Calculated properties

| compound | symmetry | method | ion-clamped dielectric constant (r²SCAN) |
|---|---|---|---|
| trigonal Cs₂TeO₃ (cesium tellurite) | P3̄ | DFT (r2SCAN) | 2.80 |
| elpasolite cesium sodium yttrium fluoride | - | DFT (r2SCAN) | 2.19 |
| monoclinic C₄CuN₃ | Cc | DFT (r2SCAN) | 2.97 |
| tetragonal Al₂MgSi₂ | I4̄2d | DFT (r2SCAN) | 14.76 |
| rhombohedral C₂CsO₆Y | R3̄m | DFT (r2SCAN) | 2.56 |
| pyrochlore aluminium fluoride | - | DFT (r2SCAN) | 1.69 |
| monoclinic AsGeS | C2/m | DFT (r2SCAN) | 8.67 |
| monoclinic KOTl | C2/m | DFT (r2SCAN) | 4.70 |